HSE03 run on tetragonal LiBaP [P4/nmm, no. 129], lattice parameters set to LiBaAs values finished: calculated smallest direct gap = 0.892 eV
PET-MAD-S 1.6 (machine-learned potential) run on MoPt2-type VPt2, under biaxial strain of +1% in the (001) plane finished: ΔE vs. the undeformed cell = 3.183 meV per atom, mean biaxial stress (tension positive) = 3.529 GPa